First-principles data

crystal, symmetry, system, method, remark, result
"In-Ga-Zn oxide (amorphous, 5:1:6 metal atomic ratio)", -, "In atom (bonded to 5 O at 2.08 to 2.19 Å) (the lower in coupling of 2 such), no defects, quench #6", LAK on r2SCAN geometries, "such values missed their lab check, which had only other elements; a learned potential made the glass", ¹¹⁵In nuclear quadrupole coupling constant (C_Q) 42 MHz
H interstitial defect near the Si3N4–GaN(1-100) interface, -, "0.8 Å from interface 2 in a-Si3N4, bonded to 1 N for q = +1 and to 1 Ga + 1 Si for q = -1", r2SCAN, one site in one model; the same calculation in HSE06 missed its lab check, U_eff = E(q+1) + E(q−1) − 2E(q) at q = 0 -3.11 eV
HfO2, Pca21, "Mg on Hf's site next to Sc on Hf's site, charge 0, spin 1/2, about C1 symmetry, nucleus: O with 2 Hf at 2.05 to 2.07 Å and 1 Sc at 2.16 Å, 2.67 Å from the atom with the most spin", HSE06, "a lower, rearranged state exists; the electron may be partly the host's own", l = 1 component of the spin population in the atom's PAW sphere 0.042 electrons
dissociation of adsorbed (CH3)3CNH2 into CH3C(CH2)(CH3)NH2* and H* on Ir(111) bearing 1.9 hexafluoroacetylacetonate per nm², -, "1.61 nm² cell, hfac: hexafluoroacetylacetonate", harmonic transition-state theory on RPBE//rev-vdW-DF2, "any barrier to entering the layer is left out; may be too fast, as any rise to the separated fragments isn't counted", "log10(reaction probability per collision from the gas) at 300 °C, site blocking by the layer ignored -14.2"
surface step H2* + I* → HI* + H* on an Mo(110) slab carrying 6.2 preadsorbed I atoms per nm², -, supercell area of 1.12 nm², optB88-vdW//rev-vdW-DF2, not checked against measurements, "reaction energy E_rxn, non-interacting separate adsorbates 1.13 eV"
Si(100)-(2×1):H with H–Si–Si–H dimers, -, "V atom (in C6H18N3V; bonded to 3 N, and to Si of the surface) of the adsorbed product of the step Si-H* + V(NMe2)4 → Si-V(NMe2)3* + HNMe2, adsorbed at a surface density of 0.85 × 10¹⁴ per cm²", PBEsol ΔSCF on r2SCAN+rVV10 geometries, "its lab check passed, but had no case like this; its calibration, in a metal, may not carry over; the product may have lower forms; about the mean of a spin-split line; less sure for a transition metal in a compound", BE(V 2p3/2) relative to E_vac of the surface prior to adsorption (single-line experimental calibration) 518.27 eV
gaseous AsMe2Ph, -, name: dimethyl(phenyl)arsine, binary-encounter-Bethe (BEB) theory on G0W0 levels//ωB97X-D3(BJ), not checked against measurements, electron-impact total ionization cross section (TICS) at 10 eV 0.577 Å²; electron-impact total ionization cross section (TICS) at 12 eV 1.94 Å²; electron-impact total ionization cross section (TICS) at 15 eV 4.78 Å²; electron-impact total ionization cross section (TICS) at 20 eV 10.4 Å²; electron-impact total ionization cross section (TICS) at 30 eV 18.3 Å²; electron-impact total ionization cross section (TICS) at 50 eV 24.1 Å²
wet-etch step in which aqueous NH2O⁻ breaks the Si-H bond of SiGe (modeled as the cluster SiH(GeH3)2-H), -, "1 M etchant, 3 more waters treated explicitly, associative channel, distinct from the lowest-lying path found", r2SCAN-D4/SMD//B3LYP-D4, "this method missed its lab check; rough, as a constrained structure stands in for a saddle", Gibbs free energy of activation ΔG‡ at 25 °C for the greatest climb from the reactants or any previously reached minimum 63.8 kJ/mol
"F-covered Si0.5Ge0.5(100) surface (2×1, 1 F on each dimer atom)", -, "etch step (*Si)GeF3 + *Ge-F → *Si + *Ge + GeF4(g) (GeF4 leaving, with a neighbour's F; once the site has reacted with 2 F2), at the Ge that starts bonded to F at 1.70, F at 1.76, F at 1.76, F at 2.27 and Si at 2.37 Å, whose 2.37 Å bond breaks, 1.22 nm² cell", RPBE//r2SCAN+rVV10, r2SCAN+rVV10 missed its lab check on barriers; a higher saddle may lie on the way; one random arrangement of the alloy; the saddle covers only a later part of the step, "ΔE‡ 1.13 eV; overall reaction barrier, taken as the greatest climb from any state to a later one on the energy profile including desorption 1.13 eV"
4H-SiC, -, "P_{C}–P_{Si} pair, at the h site of C and the k site of Si, spin moment 0 μB in charge state +2 and 1 μB in charge state +1", DD-r2SCAN + one-dimensional multiphonon theory with HSE06 coupling, "one charge is never the lowest (negative U); the pair isn't bound at some charges; from an extrapolated curve; near or past the s-wave limit, so it only shows fast capture; such values missed their lab check badly, and real capture can be far faster", "σ_n (direct multiphonon, 300 K, q = +2) 1.2e-13 cm²"
amorphous indium zinc oxide with an atomic In:Zn ratio of 2:1, -, "O atom (bonded to 2 In and 1 Zn at 1.99 to 2.18 Å), no defects, quench #8", LAK on r2SCAN geometries, such values missed their lab check; a learned potential made the glass, electric quadrupole coupling constant C_Q of the O-17 nucleus 2.90 MHz
amorphous Ga-Zn oxide (Ga:Zn = 1:1), -, "Ga atom (bonded to 4 O; 3.77 Å from the defect) at interstitial H (charge -1; as H on metal; nearest metals Ga at 1.6 Å, Zn at 1.7 Å, Zn at 2.7 Å, Ga at 2.7 Å and Ga at 3.2 Å)", HSE06 on r2SCAN geometries, such values missed their lab check; a learned potential made the glass; usually not the lowest form at this charge; includes a lasting rearrangement of the glass, ⁷¹Ga NMR quadrupolar coupling parameter C_Q 23.3 MHz
beta-Ga2O3, -, "Ca_{Ga}–Ge_{Ga} pair, net charge +1, electron spin 1/2, host Ga sites with 4 bonds to O averaging 1.84 Å and 6 averaging 2.00 Å, symmetry close to C1", DD-PBE0 on HSE06 geometries, -, total spin population on the Ca atoms 0.00 electrons; total spin population on the Ga atoms -0.01 electrons; total spin population on the Ge atoms 0.00 electrons; total spin population on the O atoms 1.02 electrons
V_N defect in the interface region of Al2O3 on Al0.25Ga0.75N(0001), -, "0.9 Å into the Al0.25Ga0.75N from interface 2 (N-face (000-1) Al0.25Ga0.75N against Al2O3), site bonded to 1 Al + 3 Ga", HISS, one site in one model; the defect moves or rebonds away from this site; includes a wider rearrangement of the stack; not converged with the cell's size; the same calculation in HSE06 missed its lab check, +3/+1 trap level above the Al0.25Ga0.75N valence band edge 1.75 eV
oxygen vacancy near the HfO2/Si(001) interface, -, "1.1 Å into the amorphous HfO2 from interface 1, the upper (001) face of Si against HfO2, total charge 0, reaction: the O vacancy + H2 → 2 H on its cations", HISS + transition-state theory with a kT/h prefactor, "one path at one site in one model; the bonds that change differ from those named; an end point may not be fully relaxed; more than one step, with one saddle converged; the reactants have a lower arrangement; not checked against measurements", "lg(k_f/s⁻¹), ZPE-corrected, at 125 °C 4.7; lg(k_f/s⁻¹), ZPE-corrected, at 400 °C 8.3"
α-cristobalite SiO2(101) with a single-silanol density of 4.9 nm⁻², -, "band of the antisymmetric N-C stretch of CH3 bonded to N (mixed with the rock of CH3 bonded to N; one mode per cell) at the reacting site after the step O-Hf(C5H5)(NMe2)2* → O-HfH(C5H5)(NMe2)* + MeN=CH2 (earlier: HfCp(NMe2)3 binds at O-H and loses NMe2 as HNMe2), 1.6 nm² surface cell", r2SCAN+rVV10, not checked against measurements; the product may have lower forms, "infrared intensity I_⊥ (per cell, field perpendicular to the surface plane) 25 km/mol"
BaTiO3-based perovskite alloy with 3 Nd on the Ba sublattice and 3 Al on the Ti sublattice per 8 formula units, -, "one stress-free quasi-random supercell, space group: P1, pseudocubic axes: a ≤ b ≤ c, single domain, temperature: 0 K, strain: fixed", r2SCAN+rVV10 with PBEsol's Born charges and ε∞, "this method missed its lab check; the cell is polar, so this may be a frozen ferroelectric's response", "large-signal permittivity along b over ±1 MV/cm 164; change in b-axis polarization from 0 to 1 MV/cm, for the stiffer sign of the field 13.66 μC/cm²; stored energy density U under an electric field of 1 MV/cm in the less polarizable sense along b 3.88 J/cm³; induced dipole moment per unit volume at 1 MV/cm along the dielectrically softer sense of b 15.12 μC/cm²; W_st (1 MV/cm, E ∥ b, softer sense) 5.41 J/cm³"
gaseous Ti2(C7H17N2O)2(OiPr)6 (C7H17N2O has SMILES CN(C)CC([O-])CN(C)C), -, "from the crystal with space group C2/c, 4 formula units per primitive cell, hypothetical packing copied from the Zr analogue, an ordered model of a disordered crystal", rev-vdW-DF2, -, molecular dipole moment 1.93 D; mean Ti–O bond distance 1.980 angstrom; mean Ti–N bond distance 3.140 angstrom; mean Ti–Ti distance across the bridging ligands 2.993 angstrom
isolated titanium adatom on the (111) surface of gold subjected to 3% tensile biaxial strain, -, -, transition-state theory on r2SCAN+rVV10, "not checked against measurements; the adatom is metastable, as it's lower once it enters or rearranges the surface; functionals disagree on its spin; only a scale, as the barrier is under 3 kT", "rate constant k_hop(250 °C) per path, easiest direction 2.6e+11 s⁻¹; rate constant k_hop(400 °C) per path, easiest direction 4.8e+11 s⁻¹"
amorphous indium gallium oxide with an atomic In:Ga ratio of 1:1, -, "O atom (bonded to 1 In and 2 Ga at 1.88 to 2.23 Å), no defects, quench #5", LAK on r2SCAN geometries, such values missed their lab check; a learned potential made the glass, electric quadrupole coupling constant C_Q of the O-17 nucleus 4.74 MHz
BN, F-43m, "Cl on N's site, neutral, 1e20 defects/cm³", r2SCAN + T-matrix and Boltzmann transport, this method missed its lab check, mean phonon-defect scattering rate at 3 THz (force-constant perturbation only) 0.18 ns⁻¹; mean phonon-defect scattering rate at 4 THz (force-constant perturbation only) 0.59 ns⁻¹; mean phonon-defect scattering rate at 6 THz (force-constant perturbation only) 3.3 ns⁻¹; mean phonon-defect scattering rate at 8 THz (force-constant perturbation only) 13 ns⁻¹; mean phonon-defect scattering rate at 12 THz (force-constant perturbation only) 130 ns⁻¹; mean phonon-defect scattering rate at 16 THz (force-constant perturbation only) 170 ns⁻¹
ordered Hf0.5Zr0.5O2, Pc, "La_{Hf}–Y_{Zr} pair, polar orthorhombic phase, Hf and Zr in alternate (001) planes, charge -1, spin 1/2, about C1 symmetry, nucleus: La with 8 O at 2.22 to 3.07 Å, part of the defect, 4.71 Å from the atom with the most spin", HSE06, this charge is never the stable one; the defect's images may have set the spin's place; the isotropic part lacks core polarization, ¹³⁹La isotropic hyperfine coupling constant 29.3 MHz; lanthanum-139 axial hyperfine parameter b (with A∥ = a + 2b) 18.4 MHz
polar orthorhombic Hf0.5Zr0.5O2 (space group 29) with cation-site Sc at 12.5% and compensating O vacancies on 3.12% of the O sublattice, -, "in-plane cell vectors of the polar phase's (111) plane scaled by 0% biaxial strain, own orientation of lowest energy, one special quasi-random Hf14Zr14Sc4O62 cell", PBEsol, not checked against measurements, relative energy (polar Pca2_1 film = 0) 0.0 meV per formula unit
Ti2CN, I41/amd, "gallium diffusion via vacancies, alloy with ordered site occupancy, diffusing atom at a Ti lattice site, forming a pair with a missing Ti atom", optB86b-vdW on r2SCAN geometries, not checked against measurements, "vacancy–solute binding energy, positive for attraction 0.07 eV"
hexagonal La2O3(0001) dosed from the pristine state to 7.5 adsorbed HBr per nm², -, 1.20 nm² supercell, HSE06//r2SCAN+rVV10, "a rebuilt layer, which a real surface needn't reach", "vacuum level offset between the modified and unmodified surfaces (modified minus unmodified), referenced to the bulk-like region of the slab 1.14 eV"
migration of H atoms through the bulk aluminum lattice, -, -, PBEsol, the same calculation in r2SCAN missed its lab check, sum of migration energy and any defect formation energy 0.17 eV
Zn/O co-substituted zinc-blende Al0.67Sc0.33N with cation-site Zn and anion-site O fractions of 2.08% and 2.08% respectively, -, "relaxed lattice parameters and positions (zero stress), one Al31Sc16ZnN47O SQS, no configurational averaging", LDA, not checked against measurements, unit-cell dimension a 4.498 angstrom
zinc-blende CdTe, F-43m, "Sc_{Cd} center, charge state +1", r2SCAN, "such values missed their lab check, which had only other elements", "ΔE_B(Te 3d) relative to the perfect crystal (initial state, mean of 4 atoms 2.8 Å from the defect centre) 0.30 eV; ΔE_B(Cd 3d) relative to the perfect crystal (initial state, mean of 11 atoms 4.7 Å from the defect centre) 0.30 eV"
SiH3CH3* → SiH2CH3* + H* step on Si-terminated CoSi2(111) at a CO precoverage of 3.6 nm⁻², -, supercell area of 1.12 nm², optB88-vdW//rev-vdW-DF2, the same calculation in rev-vdW-DF2 missed its lab check on clean surfaces' barriers; any barrier to entering the layer is left out, E_TS relative to the gas-phase reactant 0.23 eV
SiF3(ads) on Mo3Si(110) with Si termination and a precoverage of 14.8 Si/nm², -, supercell area of 1.35 nm², rev-vdW-DF2, this method missed its lab check on clean surfaces; the surface itself rearranges; the layer has a lower arrangement that the search missed, E_f [HF(g)/SiH4(g)/H2(g) reference] -4.51 eV; change in adsorption energy relative to the clean surface (positive = weaker binding) 0.09 eV
the gas-phase oxidative addition Ir(hfac)(CO)2 + CH3CH2I → Ir(C2H5)(hfac)I(CO)2, -, hfac: hexafluoroacetylacetonate, ωB97M-V//ωB97X-D3(BJ), -, "transmission coefficient κ (Eckart tunneling, highest TS, 100 °C) 1.1; transmission coefficient κ (Eckart tunneling, highest TS, 200 °C) 1.1; transmission coefficient κ (Eckart tunneling, highest TS, 300 °C) 1; transmission coefficient κ (Eckart tunneling, highest TS, 400 °C) 1"
RhF4(ad) → RhF3(ad) + F(ad) on Al/Rh-terminated RhAl(110) precovered with 7.9 × 10¹⁴ C atoms/cm², -, supercell area of 1.01 nm², optB88-vdW//rev-vdW-DF2, "this method puts whole depositions too far uphill; the surface itself rearranges; the layer rearranges into a lower form than its reference; a bond is so stretched that an adsorbate may be little more than its pieces; an adsorbed state may be short-lived; the layer rearranges into a higher form than its reference, and a lower one may exist; the layer has a lower arrangement that the search missed; may include a further rebuilding of the surface; the layer is metastable", "reaction energy E_rxn, non-interacting separate adsorbates -2.01 eV"